DFT (r2SCAN) run on intermetallic MgAu14Ga [P4/mmm] finished: closest Au–Au contact distance = 2.87 Å, minimum gold–gallium bond distance d_min = 2.87 Å, minimum magnesium–gold bond distance d_min = 2.87 Å